Formula & Space group & Functional & Result \\
\hline
CrFeRb$_2$F$_6$ & I4/mmm & r²SCAN+U & shortest Fe–F distance 1.97 angstrom; shortest Cr–F distance 1.99 angstrom; shortest Rb–F distance 2.94 angstrom \\
PdTi$_2$C & P6$_3$/mmc & r2SCAN & shortest Ti–C distance 2.11 angstrom; shortest Ti–Pd distance 2.74 angstrom \\
Au$_4$CdK$_2$S$_4$ & Ibam & r2SCAN & shortest Au–S distance 2.31 angstrom; shortest Cd–S distance 2.63 angstrom; shortest K–S distance 3.26 angstrom \\
Au$_2$Na$_4$SbAs & Amm2 & r2SCAN & shortest Au–As distance 2.51 angstrom; shortest Au–Sb distance 2.68 angstrom; shortest Na–As distance 3.05 angstrom; shortest Na–Sb distance 3.09 angstrom \\
CuLi$_4$I$_5$ & R3m & r²SCAN+rVV10 & shortest Cu–I distance 2.62 angstrom; shortest Li–I distance 2.72 angstrom \\
Al$_6$TiSc & P4/mmm & r2SCAN & shortest Al–Al bond length 2.81 angstrom; shortest Ti–Al distance 2.81 angstrom; shortest Sc–Al distance 2.84 angstrom \\
FeSeO$_4$ & Pmn2$_1$ & r²SCAN+U & shortest Se–O distance 1.62 angstrom; shortest Fe–O distance 2.07 angstrom \\
Al$_3$MoY$_2$ & R$\bar{3}$m & r2SCAN & shortest Mo–Al distance 2.76 angstrom; shortest Y–Al distance 3.18 angstrom \\
Ag$_6$BaSe$_4$ & P$\bar{6}$m2 & r2SCAN & shortest Ag–Se distance 2.73 angstrom; shortest Ba–Se distance 3.29 angstrom \\
BiIn$_5$Mg$_4$ & Pmmm & r2SCAN & shortest Mg–In distance 3.19 angstrom; shortest Mg–Mg bond length 3.19 angstrom; shortest Bi–Bi bond length 3.28 angstrom \\
Ba5Pt2GaO11 & Pnma & r2SCAN & shortest Ga–O distance 1.80 angstrom; shortest Pt–O distance 1.95 angstrom; shortest Ba–O distance 2.48 angstrom \\
U$_3$MnRb$_2$O$_{11}$ & R$\bar{3}$c & r²SCAN+U & shortest U–O distance 1.91 angstrom; shortest Mn–O distance 2.20 angstrom; shortest Rb–O distance 2.86 angstrom \\